Calculated properties

* KIrSe2 (space group #160): TM mean electron effective mass 0.33 electron masses
* Rh5Ni (space group #123): GGA-PBEsol volume 13 Å³ per atom
* Mo4AlC2As (space group #187): r²SCAN volume 13 Å³ per atom
* SrP (space group #189): DFT-LDA computed band gap 0.3 eV
* YRhTe (space group #216), -2.4% biaxial strain in the (111) plane: r²SCAN energy relative to the unstrained cell 15.29 meV/atom, mean in-plane stress, positive in tension -4.482 GPa
* Zr2CrN (space group #166): HSE volume 17 Å³ per atom
* CdLaYAl (space group #216): r²SCAN electron-phonon coupling constant λ 0.374, electrons' mean free path at 300 K 5.132 nm
* Pb2GeSe2Te (space group #156), on the lattice of Pb2SnSe2Te: evGW0@r²SCAN computed band gap 1.1 eV
* Rb2SeCl4IBr (space group #107): r²SCANh computed band gap 2.4 eV
* AlB2P2As (space group #119), +3% biaxial strain in the (100) plane, other dimensions held: HSE computed band gap 1.3 eV
* rock-salt NbC (space group Fm-3m), +2.25% uniaxial strain along [111]: optB88-vdW (remark: without LO-TO splitting) highest zone-center phonon frequency 497 cm⁻¹ [observed: unstrained NbC (Fm-3m): zone-centre TO phonon = 17 THz (zone-centre optical mode, TO and LO not distinguished)]
* C2SbO3 (space group #12): evGW0@r²SCAN computed band gap 4.5 eV
* CaLaIrCu (space group #38): GGA-PBEsol (remark: without LO-TO splitting) highest zone-center phonon frequency 189 cm⁻¹
* CaLaNO (space group R3m): SCAN+rVV10 (remark: doubtful) hole mass (harmonic mean over directions) 7.052 m_e
* Ba4PI4Br (space group #12), +1.6% biaxial strain in the (100) plane, other dimensions held: HSE computed smallest direct gap 2.469 eV
* VB (space group #62): HSE density of states within about 0.2 eV of the Fermi level 0.183 states/eV per atom